DFT results

We ran r2SCAN meta-GGA on SnSe (tin selenide) (Pnma, no. 62) and found that its electron effective mass m* is 0.17 m0.